Computed values

hybrid DFT (HSE06) gives In3CrF6 [R-3] a calculated E_g^dir of 2.13 eV.

DFT (r2SCAN) gives tetragonal LaBiCu2O2S2 [P4mm] a basal-plane hole effective mass of 1.5 m₀.

DFT (r2SCAN) gives tetragonal BaPtAuZn2 [I4mm] an average Bader volume of Ba of 25.2 Å3, an average Bader volume of Pt of 26.8 Å3, an average Bader volume of Au of 27.0 Å3 and an average Bader volume of Zn of 15.3 Å3.

hybrid DFT (HSE06) predicts that monoclinic PdH6C4O4 [P21/m] has a calculated E_g^dir of 2.54 eV and a calculated fundamental gap including spin–orbit effects of 2.54 eV.

r²SCAN+U gives Na6Co(SO4)4·4H2O [P-1] an energy separation between the spin-up and spin-down valence band maxima of 0.05 eV and an opposite-spin conduction band edge above the CBM of 1.47 eV.

DFT (r2SCAN) predicts that tetragonal Sr2MgIn3Ga4 [P-4m2] has an Im ε_inter at ħω = 3 eV of 20 and an Im ε_inter at ħω = 5 eV of 4.5.

r²SCAN+rVV10 gives rhombohedral Y8RhGe3Te4 [R-3m] a (ρλ)_max (worst transport axis) of 40.9 ×10⁻¹⁶ Ω m².

DFT (r2SCAN) gives orthorhombic Li7Ge2 [Cmmm] (remark: metallic, and in good metals electrons carry most of the heat) a bulk/shear modulus ratio of 1.13, a longitudinal wave speed c_L of 5.48 km s⁻¹, a S-wave velocity V_S of 3.49 km s⁻¹, an average sound velocity of 3.84 km s⁻¹, a Debye temp. of 463 K and a minimum phonon thermal conductivity of 1.1 W m-1 K-1.

r²SCAN+U predicts that monoclinic WO(AsO4) [C2/c] has a principal EFG component V_zz at the W site of -11.4 ×10²¹ V/m², a (V_xx − V_yy)/V_zz at the W site of 0.54, a principal EFG component V_zz at the As site of 3.28 ×10²¹ V/m², a (V_xx − V_yy)/V_zz at the As site of 0.97, a magnitude of C_Q(As) of 24.6 MHz and a highest zero-field quadrupole resonance frequency of the As nuclei of 14.1 MHz.

DFT (r2SCAN) gives tetragonal HoRu2Ge2 [I4/mmm] a V/N of 17 Å^3/atom.

DFT (r2SCAN) predicts that tetragonal La2RuIrB2N2 [P-4m2] has a R at λ = 450 nm of 35 %, a R at λ = 550 nm of 40 %, a R at λ = 633 nm of 51 % and a R at λ = 650 nm of 51 %.

r²SCAN+rVV10 shifted to the HSE06 gap predicts that tetragonal Mg2HgZnSe4 [I-42m] has a calculated E_onset − E_g of 0.03 eV, an E_onset (direct absorption, α = 10/μm) of 3.26 eV, an α at 589 nm (direct transitions only) of 0.00 per μm and a limiting efficiency of a 0.5-micrometre-thick solar cell based on the direct absorption spectrum of 18.8 %.

DFT (r2SCAN) predicts that monoclinic Sc2Cr2Ge2C [C2/m] has a principal EFG component V_zz at the Sc site of 0.89 ×10²¹ V/m², a (V_xx − V_yy)/V_zz at the Sc site of 0.78, a magnitude of C_Q(Sc) of 4.73 MHz, a highest zero-field quadrupole resonance frequency of the Sc nuclei of 0.948 MHz, a principal EFG component V_zz at the Cr site of -3.84 ×10²¹ V/m² and a (V_xx − V_yy)/V_zz at the Cr site of 0.59.

DFT (r2SCAN) gives hexagonal ZrNiAs [P63/mmc] an average Bader volume of Zr of 14.2 Å3, an average Bader volume of Ni of 14.2 Å3 and an average Bader volume of As of 19.5 Å3.

DFT (r2SCAN) gives monoclinic Pb2GdSbO6 [C2/m] a calculated band gap E_g of 2.6 eV.

r²SCAN+rVV10 gives orthorhombic KCaAt3 [Cmcm] an avg. Bader charge (K) of 0.83 e, an avg. Bader charge (Ca) of 1.50 e and an avg. Bader charge (At) of -0.77 e.